Calculated properties

scalar-relativistic Hartree-Fock gives an isolated pair of neutral Be and Hf atoms (lowest electronic state found, head-on collision, by centre-of-mass energy) (remark: not checked against measurements; lacks spin-orbit coupling, which matters here) a distance of closest approach at 1 eV of 1.965 Å, a distance of closest approach at 3 eV of 1.741 Å, a distance of closest approach at 10 eV of 1.362 Å, a distance of closest approach at 30 eV of 1.063 Å and a distance of closest approach at 100 eV of 0.798 Å.
scalar-relativistic MP2 gives the carbon–neon neutral-atom pair in isolation (lowest state identified, atoms colliding head-on, vs. initial relative kinetic energy) (remark: not checked against measurements) a distance of closest approach at 1000 eV of 0.2438 Å and a distance of closest approach at 3000 eV of 0.1331 Å.
scalar-relativistic ωB97M-V gives an isolated pair of neutral Ti and Tl atoms (lowest electronic state found, head-on collision, by centre-of-mass energy) (remark: not checked against measurements; lacks spin-orbit coupling, which matters here) a distance of closest approach at 1 eV of 2.212 Å, a distance of closest approach at 3 eV of 2.027 Å, a distance of closest approach at 10 eV of 1.751 Å, a distance of closest approach at 30 eV of 1.459 Å and a distance of closest approach at 100 eV of 1.146 Å.
scalar-relativistic LDA gives an isolated pair of neutral Be and Pt atoms (lowest electronic state found, head-on collision, by centre-of-mass energy) (remark: not checked against measurements; lacks spin-orbit coupling, which matters here) a distance of closest approach at 1 eV of 1.361 Å, a distance of closest approach at 3 eV of 1.310 Å, a distance of closest approach at 10 eV of 1.190 Å, a distance of closest approach at 30 eV of 1.019 Å and a distance of closest approach at 100 eV of 0.793 Å.
scalar-relativistic Hartree-Fock predicts that the hydrogen–ruthenium neutral-atom pair in isolation (lowest state identified, atoms colliding head-on, vs. initial relative kinetic energy) (remark: not checked against measurements) has a distance of closest approach at 1000 eV of 0.1888 Å and a distance of closest approach at 3000 eV of 0.101 Å.
scalar-relativistic ωB97M-V predicts that the phosphorus–bromine neutral-atom pair in isolation (lowest state identified, atoms colliding head-on, vs. initial relative kinetic energy) (remark: not checked against measurements) has a distance of closest approach at 1 eV of 1.695 Å, a distance of closest approach at 3 eV of 1.626 Å, a distance of closest approach at 10 eV of 1.477 Å, a distance of closest approach at 30 eV of 1.276 Å, a distance of closest approach at 100 eV of 1.000 Å and a distance of closest approach at 300 eV of 0.735 Å.
scalar-relativistic r2SCAN predicts that the bromine–molybdenum neutral-atom pair in isolation (lowest state identified, atoms colliding head-on, vs. initial relative kinetic energy) (remark: not checked against measurements) has a distance of closest approach at 1 eV of 1.870 Å, a distance of closest approach at 3 eV of 1.796 Å, a distance of closest approach at 10 eV of 1.635 Å, a distance of closest approach at 30 eV of 1.417 Å, a distance of closest approach at 100 eV of 1.140 Å and a distance of closest approach at 300 eV of 0.885 Å.
scalar-relativistic Hartree-Fock gives the tin–hafnium neutral-atom pair in isolation (lowest state identified, atoms colliding head-on, vs. initial relative kinetic energy) (remark: not checked against measurements) a distance of closest approach at 300 eV of 0.982 Å, a distance of closest approach at 1000 eV of 0.735 Å and a distance of closest approach at 3000 eV of 0.541 Å.
scalar-relativistic ωB97M-V gives the fluorine–copper neutral-atom pair in isolation (lowest state identified, atoms colliding head-on, vs. initial relative kinetic energy) (remark: not checked against measurements) a distance of closest approach at 1 eV of 1.307 Å, a distance of closest approach at 3 eV of 1.259 Å, a distance of closest approach at 10 eV of 1.153 Å, a distance of closest approach at 30 eV of 0.999 Å, a distance of closest approach at 100 eV of 0.782 Å and a distance of closest approach at 300 eV of 0.580 Å.
scalar-relativistic CCSD(T) gives the niobium–molybdenum neutral-atom pair in isolation (lowest state identified, atoms colliding head-on, vs. initial relative kinetic energy) (remark: not checked against measurements; less sure, as one determinant describes the pair poorly) a distance of closest approach at 1 eV of 1.603 Å, a distance of closest approach at 3 eV of 1.561 Å and a distance of closest approach at 10 eV of 1.465 Å.
scalar-relativistic PBE0 predicts that the neon–technetium neutral-atom pair in isolation (lowest state identified, atoms colliding head-on, vs. initial relative kinetic energy) (remark: not checked against measurements) has a distance of closest approach at 1 eV of 2.071 Å, a distance of closest approach at 3 eV of 1.775 Å, a distance of closest approach at 10 eV of 1.459 Å, a distance of closest approach at 30 eV of 1.199 Å, a distance of closest approach at 100 eV of 0.908 Å and a distance of closest approach at 300 eV of 0.679 Å.
scalar-relativistic Hartree-Fock gives the scandium–lanthanum neutral-atom pair in isolation (lowest state identified, atoms colliding head-on, vs. initial relative kinetic energy) (remark: not checked against measurements) a distance of closest approach at 3000 eV of 0.4294 Å.
scalar-relativistic PBE0 predicts that an isolated pair of neutral S and Re atoms (lowest electronic state found, head-on collision, by centre-of-mass energy) (remark: not checked against measurements) has a distance of closest approach at 300 eV of 0.818 Å, a distance of closest approach at 1000 eV of 0.583 Å and a distance of closest approach at 3000 eV of 0.4119 Å.
scalar-relativistic Hartree-Fock predicts that the aluminum–thallium neutral-atom pair in isolation (lowest state identified, atoms colliding head-on, vs. initial relative kinetic energy) (remark: not checked against measurements; lacks spin-orbit coupling, which matters here) has a distance of closest approach at 1 eV of 2.146 Å, a distance of closest approach at 3 eV of 1.939 Å, a distance of closest approach at 10 eV of 1.651 Å, a distance of closest approach at 30 eV of 1.363 Å and a distance of closest approach at 100 eV of 1.068 Å.
scalar-relativistic LDA gives the hydrogen–nitrogen neutral-atom pair in isolation (lowest state identified, atoms colliding head-on, vs. initial relative kinetic energy) (remark: not checked against measurements) a distance of closest approach at 1 eV of 0.700 Å, a distance of closest approach at 3 eV of 0.660 Å, a distance of closest approach at 10 eV of 0.571 Å, a distance of closest approach at 30 eV of 0.4482 Å, a distance of closest approach at 100 eV of 0.2925 Å and a distance of closest approach at 300 eV of 0.1624 Å.
scalar-relativistic CCSD(T) predicts that an isolated pair of neutral Ge and Re atoms (lowest electronic state found, head-on collision, by centre-of-mass energy) (remark: not checked against measurements; lacks spin-orbit coupling, which matters here) has a distance of closest approach at 1 eV of 1.833 Å, a distance of closest approach at 3 eV of 1.756 Å, a distance of closest approach at 10 eV of 1.603 Å and a distance of closest approach at 100 eV of 1.128 Å.